tetragonal (P4mm) PbZr₀.₅Ti₀.₅O₃(001) sandwiched between short-circuited Pd(001) electrodes, thickness 17 cation planes, PbO termination, alloy modelled as an ordered structure, fcc Pd electrodes lattice-matched to the film, single-domain; PBEsol with a finer k-mesh on r²SCAN+rVV10 geometries (remark: the same calculation in r2SCAN+rVV10 missed its lab check; an interface reacted; includes any change in the interface's bonding); change in the electron barrier on polarization switching (pointing away from the electrode minus toward it) -0.19 eV
bare NiAl(110), F atom (bonded to Al and Ni of the surface; one of 2 alike) of reacted SF4 (split into S (on Al and Ni), 2 × F (on Al and Ni) and 2 × F (on Al)), coverage 1.08 per nm²; r²SCAN ΔSCF on r²SCAN+rVV10 geometries (remark: not checked against measurements; other products may be lower); core-level F 1s binding-energy shift (relative to F bonded to S in gaseous SF4, a mean over 4 such atoms, after adding the adsorbate-free surface's work function) -4.94 eV; initial-state part of the F 1s shift (relative to F bonded to S in gaseous SF4, a mean over 4 such atoms, after adding the adsorbate-free surface's work function) -1.84 eV; final-state (screening) part of the F 1s shift (relative to F bonded to S in gaseous SF4, a mean over 4 such atoms, after adding the adsorbate-free surface's work function) -3.10 eV
hydroxylated MgO(111), with 13.1 bridging OH per nm², after replacing 3.3 OH per nm² by Br, 0.92 nm² cell; r²SCAN+rVV10 (remark: from a provisional projection); mean Br-Mg ICOHP (added Br bonded to 3 Mg) -0.94 eV; mean Br-Mg bond order ICOBI (added Br bonded to 3 Mg) 0.13
clean (001) face of TiSi₂ in the C54 structure, C atom (bonded to 3 H and C; one of 4 alike) of intact adsorbed Hf(NEtMe)4, θ = 0.64 nm⁻²; r²SCAN on r²SCAN+rVV10 geometries (remark: the thin slab distorts; the surface is metastable, as it has a lower form; the hole is probably overscreened in this small cell); Bader charge of C (with the core hole, counting its charge) -1.11 e; adsorbate's gain of Bader electrons with the core hole (which overstates the charge transfer) 0.44